Calculated properties

crystal & symmetry & theory & result & observed \\
\hline
V2O3 & C2/c & r²SCAN+U & crystal density 4.91 g/cm^3; formation energy with respect to competing phases -47 meV/atom & V2O3 (corundum, R-3c): density 4.87 g/cm³ (given as specific gravity) \\
ZnTe & P63mc & DFT-r2SCAN & crystal density 5.61 g/cm^3; formation energy with respect to competing phases -401 meV/atom; cohesive energy Ec 2.43 eV atom⁻¹ & ZnTe (F-43m): cohesive energy 2.31 eV per atom (Born-Haber cycle); ZnTe (sphalerite, F-43m): density 5.68 g/cm³ \\
Hf3AlC & No. 63 & DFT-r2SCAN & crystal density 11.03 g/cm^3; formation energy with respect to competing phases -10 meV/atom; cohesive energy Ec 6.74 eV atom⁻¹; density of states at the Fermi energy 0.48 per eV per atom & - \\
AgBi3 & No. 44 & r²SCAN+rVV10 & crystal density 10.61 g/cm^3; formation energy with respect to competing phases 164 meV/atom; cohesive energy Ec 2.54 eV atom⁻¹; density of states at the Fermi energy 0.43 per eV per atom & - \\